Calculations on trigonal HfNb2Zr3C3N3 (P31m, #157) with SevenNet-l3i5 (machine-learned potential) yield a polycrystalline shear modulus in the Voigt-Reuss-Hill approximation of 134.2 GPa, a Hill-averaged Young's modulus of 346.0 GPa, a maximum phonon frequency at Γ (simulation cell) of 800.2 cm-1 and an alloy formation enthalpy from the P3m1 parent compounds HfZrCN and NbZrCN of -11.38 meV atom⁻¹. With PBEsol, we obtain for BaCa2F6 (P-3m1) a polycrystalline shear modulus in the Voigt-Reuss-Hill approximation of 28.82 GPa, a Hill-averaged Young's modulus of 76.48 GPa, a C11 of 102.6 GPa, a C12 of 58.52 GPa and a C13 of 55.16 GPa.